Formula & Symmetry & Functional & Result \\
\hline
SrPtNpO6 & P-31c & r²SCAN & ⟨V_Bader⟩(Sr) 17.8 Å^3; ⟨V_Bader⟩(Pt) 12.6 Å^3; ⟨V_Bader⟩(Np) 14.2 Å^3; ⟨V_Bader⟩(O) 15.1 Å^3 \\
Fe2Rh3Zn & P4/mmm & r²SCAN & ⟨V_Bader⟩(Fe) 10.1 Å^3; ⟨V_Bader⟩(Rh) 16.4 Å^3; ⟨V_Bader⟩(Zn) 10.8 Å^3 \\
KCeCl5 & C2/c & r2SCAN+rVV10 & ⟨V_Bader⟩(K) 22.6 Å^3; ⟨V_Bader⟩(Ce) 17.8 Å^3; ⟨V_Bader⟩(Cl) 34.3 Å^3 \\
Rb4HgBi2 & R-3m & r2SCAN+rVV10 & ⟨V_Bader⟩(Rb) 36.2 Å^3; ⟨V_Bader⟩(Hg) 47.0 Å^3; ⟨V_Bader⟩(Bi) 71.2 Å^3 \\
Cu2WTe4 & I-42m & r2SCAN+rVV10 & ⟨V_Bader⟩(Cu) 15.3 Å^3; ⟨V_Bader⟩(W) 18.4 Å^3; ⟨V_Bader⟩(Te) 36.4 Å^3 \\
L12 LuAl3 & Pm-3m & r²SCAN & ⟨V_Bader⟩(Lu) 15.2 Å^3; ⟨V_Bader⟩(Al) 18.9 Å^3 \\
Zr2VAu & P4/mmm & r²SCAN & ⟨V_Bader⟩(Zr) 16.8 Å^3; ⟨V_Bader⟩(V) 18.1 Å^3; ⟨V_Bader⟩(Au) 25.8 Å^3 \\
NdMg2Ag & Fm-3m & r²SCAN & ⟨V_Bader⟩(Nd) 26.8 Å^3; ⟨V_Bader⟩(Mg) 11.5 Å^3; ⟨V_Bader⟩(Ag) 41.1 Å^3 \\
Sc6FeP2 & Pmc2_1 & r²SCAN & ⟨V_Bader⟩(Sc) 13.1 Å^3; ⟨V_Bader⟩(Fe) 33.5 Å^3; ⟨V_Bader⟩(P) 29.7 Å^3 \\
LaCu5Zn7 & Imm2 & r²SCAN & ⟨V_Bader⟩(La) 20.7 Å^3; ⟨V_Bader⟩(Cu) 13.7 Å^3; ⟨V_Bader⟩(Zn) 14.5 Å^3 \\
dimethyltellurium diiodide & C2/c & r2SCAN+rVV10 & ⟨V_Bader⟩(C) 12.2 Å^3; ⟨V_Bader⟩(H) 7.0 Å^3; ⟨V_Bader⟩(Te) 25.4 Å^3; ⟨V_Bader⟩(I) 52.0 Å^3 \\
Cs8As2Te & Immm & r2SCAN+rVV10 & ⟨V_Bader⟩(Cs) 39.7 Å^3; ⟨V_Bader⟩(As) 54.8 Å^3; ⟨V_Bader⟩(Te) 60.8 Å^3 \\
Sr6P2NCl3 & C2/m & r2SCAN+rVV10 & ⟨V_Bader⟩(Sr) 19.9 Å^3; ⟨V_Bader⟩(P) 40.0 Å^3; ⟨V_Bader⟩(N) 24.4 Å^3; ⟨V_Bader⟩(Cl) 34.8 Å^3 \\
Nd2B5 & C2/c & r²SCAN & ⟨V_Bader⟩(Nd) 21.4 Å^3; ⟨V_Bader⟩(B) 10.6 Å^3 \\
Sc2B3C & Pmm2 & r²SCAN & ⟨V_Bader⟩(Sc) 9.3 Å^3; ⟨V_Bader⟩(B) 8.5 Å^3; ⟨V_Bader⟩(C) 12.6 Å^3 \\
ZrNi15Sb4 & P4/mmm & r²SCAN & ⟨V_Bader⟩(Zr) 11.9 Å^3; ⟨V_Bader⟩(Ni) 11.7 Å^3; ⟨V_Bader⟩(Sb) 16.3 Å^3 \\